{"compound": "Cs2H2S", "space_group": "I4/mmm", "method": "LDA", "calculated Eg^dir [eV]": 2.683}